Formula & Space group & Case & Functional & Result \\
\hline
GeSi3 & Pmmn & +1.5% biaxial strain in the (001) plane & r²SCAN & lattice parameter a 3.942 angstrom; lattice parameter b 7.887 angstrom; c 5.424 angstrom; theoretical density 3.089 g/cm³; avg. NN distance rNN 2.376 angstrom; shortest Ge–X distance (X in the first shell) 2.409 angstrom \\
CdAlGaSe3Te & P1 & ε_biax = +3% in the (100) plane & r²SCAN & first-shell Ga bond distance (max.) 2.627 angstrom; strain perpendicular to the (100) plane -2.308 % \\